First-principles data

* monoclinic NiPt₂Pd₃Si₃ (space group Pm): PBEsol density of states N(E) averaged over approximately E_F ± 0.4 eV 0.235 states/eV per atom
* monoclinic TaMnO₄ (space group C2/m): PET-OMat-S (machine-learned potential) Debye temperature (elastic) 427.4 K
* monoclinic ordered In₀.₂₅Ga₀.₇₅As (010) surface (space group Cm), thickness t = 6.1 Å: PBE electron affinity 4.28 eV
* cubic Mg₃P₂ (111) surface (space group Pn-3m), thickness t = 13.9 Å: r2SCAN mean nearest-neighbour distance 2.543 Å, z_max − z_min of the slab's atomic positions 11.38 Å, shortest interatomic distance 2.448 Å
* triclinic As₃SbSe₃Te₃ (space group P1): LDA theoretical energy gap between occupied and unoccupied states 0.086 eV
* rhombohedral SrBaNBr (space group R3m), oxygen incorporated on the nitrogen sublattice, 1 in every 7 substituted: PBE (remark: doubtful: it includes the strain energy of another functional's geometry) ΔE_sub -3.16 eV
* monoclinic FeKCl₄ (space group P2₁/c), selenium incorporated on the chlorine sublattice (site 2 of 4), 1 in every 16 substituted: r2SCAN total spin magnetic moment of the cell 19 Bohr magnetons, largest single-site spin moment (m_max) 3.906 Bohr magnetons
* trigonal HfSSe (space group P3m1): PBE0 theoretical maximum bandgap in the neighbourhood of the Fermi energy 1.587 eV, theoretical energy gap between occupied and unoccupied states 1.587 eV